First-principles data

Calculations on TiK₂Cs₂Te₄ [C222] with DD-RSH-CAM yield a calculated band gap of 3.7 eV.